Calculated properties

When tetragonal ScSr₂O₃H [I4mm, No. 107] is calculated with MACE-MPA-0 (machine-learned potential), the Hill shear modulus is 53.38 GPa, the Young's modulus E in the Hill approximation is 135.9 GPa, the elastic modulus C11 is 187.0 GPa, the elastic modulus C12 is 62.59 GPa, the elastic modulus C13 is 56.08 GPa and the elastic modulus C33 is 174.3 GPa. When SrMgF4 [I41/a] is calculated with HSE06 hybrid DFT (remark: doubtful: the cell is unstable against strain in DFT), the Hill shear modulus is 19.36 GPa, the Young's modulus E in the Hill approximation is 52.61 GPa, the elastic modulus C11 is 101.6 GPa, the elastic modulus C12 is 56.00 GPa, the elastic modulus C13 is 38.43 GPa and the elastic modulus C33 is 92.52 GPa. We ran DFT (PBEsol) on trigonal SnZrC₂ [P3m1, No. 156] and found that its Hill shear modulus is 54.11 GPa, its Young's modulus E in the Hill approximation is 143.4 GPa, its elastic modulus C11 is 246.0 GPa, its elastic modulus C12 is 114.3 GPa and its elastic modulus C13 is 95.93 GPa. When BiSb7 [R3m] is calculated with DFT (PBEsol), the Hill shear modulus is 25.21 GPa, the Young's modulus E in the Hill approximation is 63.16 GPa, the highest zone-center phonon frequency of the computed cell is 143.1 cm^-1, the alloy formation energy referenced to the R3̄m phases of bismuth and antimony is 3.681 meV atom⁻¹, the Poisson's ratio (Hill) is 0.253 and the polycrystalline longitudinal sound velocity is 3.259 km s⁻¹. We ran PET-OMAD-S (machine-learned potential) on hexagonal NaRb₂P [P6₃/mmc, No. 194] and found that its Hill shear modulus is 8.87 GPa, its Young's modulus E in the Hill approximation is 22.29 GPa, its elastic modulus C11 is 31.62 GPa, its elastic modulus C12 is 12.51 GPa, its elastic modulus C13 is 9.85 GPa and its elastic modulus C33 is 17.25 GPa. When NaRhS2 [P-3m1] is calculated with SevenNet-0 (machine-learned potential), the Hill shear modulus is 22.08 GPa, the Young's modulus E in the Hill approximation is 59.44 GPa, the elastic modulus C11 is 108.3 GPa, the elastic modulus C12 is 60.72 GPa, the elastic modulus C13 is 38.65 GPa and the elastic modulus C33 is 92.91 GPa. We ran PET-OMat-S (machine-learned potential) on tetragonal CuLa₃N₃ [P4/mmm, No. 123] and found that its Hill shear modulus is 55.02 GPa, its Young's modulus E in the Hill approximation is 141.4 GPa, its elastic modulus C11 is 179.9 GPa, its elastic modulus C12 is 77.36 GPa, its elastic modulus C13 is 64.15 GPa and its elastic modulus C33 is 219.2 GPa. When tetragonal Ba₂OTe [P4/nmm, No. 129] is calculated with r2SCAN meta-GGA, the Hill shear modulus is 16.89 GPa, the Young's modulus E in the Hill approximation is 44.19 GPa, the elastic modulus C11 is 62.57 GPa, the elastic modulus C12 is 46.86 GPa and the elastic modulus C13 is 14.24 GPa. We ran PET-OMat-S (machine-learned potential) on tetragonal Ga₅AgTe₈ [P4̄2m, No. 111] and found that its Hill shear modulus is 14.94 GPa, its Young's modulus E in the Hill approximation is 37.74 GPa, its elastic modulus C11 is 41.11 GPa, its elastic modulus C12 is 23.83 GPa, its elastic modulus C13 is 17.64 GPa and its elastic modulus C33 is 39.19 GPa. When trigonal Au₂BaTe₂ [P3̄m1, No. 164] is calculated with rev-vdW-DF2, the Hill shear modulus is 14.51 GPa, the Young's modulus E in the Hill approximation is 38.90 GPa, the elastic modulus C11 is 103.3 GPa, the elastic modulus C12 is 53.37 GPa, the elastic modulus C13 is 21.78 GPa and the elastic modulus C33 is 35.71 GPa. We ran PET-OMAD-S (machine-learned potential) on tetragonal GaN (gallium nitride) [P4₂/mnm, No. 136] and found that its Hill shear modulus is 83.32 GPa, its Young's modulus E in the Hill approximation is 214.7 GPa, its elastic modulus C11 is 248.7 GPa, its elastic modulus C12 is 117.8 GPa, its elastic modulus C13 is 113.7 GPa and its elastic modulus C33 is 351.5 GPa. Experiment gives GaN (P63mc) a shear modulus of 118 GPa. Experiment gives GaN (hexagonal, P63mc) a Young's modulus of 305 GPa (Voigt average of measured single-crystal stiffnesses). When tetragonal In₂Pd [P4/mmm, No. 123] is calculated with SevenNet-l3i5 (machine-learned potential), the Hill shear modulus is 8.99 GPa, the Young's modulus E in the Hill approximation is 25.75 GPa, the elastic modulus C11 is 76.96 GPa, the elastic modulus C12 is 50.40 GPa, the elastic modulus C13 is 52.48 GPa and the elastic modulus C33 is 111.0 GPa.